Calculated properties

| Formula | Symmetry | System | Functional | Result | measured |
|---|---|---|---|---|---|
| Ti2TaMoCo8 | Pmm2 | V substituting for Ti (next to 12 Co, 2 Ta and 2 Ti), 1 in 4 | PBEsol | DOS near E_F (about ±0.4 eV) 1.557 states/eV per atom; spin polarisation near the Fermi level -8.21 %; total spin moment per cell 4.571 Bohr magnetons; largest local spin magnetic moment μ_spin 0.346 Bohr magnetons | - |
| (100) Cd2SnGeAs4 surface | I-42m | 8.8 Å thick film | r²SCAN | ionisation energy 4.98 eV | - |
| GaSF | Pnnm | sheet, layer count 3 | rVV10 | cleavage energy E_cl 0.46 J/m2 | - |
| InAl2NP2 | Imm2 | (100) surface, 3.8 Å film | SG4 | ionisation energy 5.71 eV | - |
| (100) MgCoZn12 surface | C2/m | 10.4 Å thick film | LDA | DOS near E_F (about ±0.2 eV) 0.302 states/eV per atom | - |
| Pd3NiSi4 | Pm | neutral Ni-on-Pd antisite (site 3 of 3), 32-atom simulation cell | r²SCAN | DOS near E_F (about ±0.4 eV) 0.289 states/eV per atom | - |
| LaZn3Si | I4mm | neutral La-on-Zn antisite (4-fold site), 25-atom cell | r2SCAN+SOC | DOS near E_F (about ±0.4 eV) 0.318 states/eV per atom | - |
| (010) Cs2CaClI3 surface | Immm | 12.1 Å thick film | HSEsol | computed band gap E_g 4.77 eV | - |
| Hf2Mn3Ga | R-3m | Zr replacing Hf, 1 out of 8 | HSE12s | DOS near E_F (about ±0.4 eV) 0.523 states/eV per atom | - |
| Sr4RhAg2 | C2/m | (110) surface, 8.8 Å film | PBEsol | DOS near E_F (about ±0.2 eV) 0.680 states/eV per atom | - |
| InGaSb2 | Pm | - | HSE06 | computed largest energy gap near the Fermi level 0.273 eV; computed highest occupied to lowest unoccupied eigenvalue gap 0.273 eV | Ga0.5In0.5Sb (alloy, F-43m): band gap 0.43 eV |
| Fe5Ir | Cmmm | (100) surface, 6.1 Å film | r²SCAN | magnetic moment per atom 2.53 μ_B/atom | - |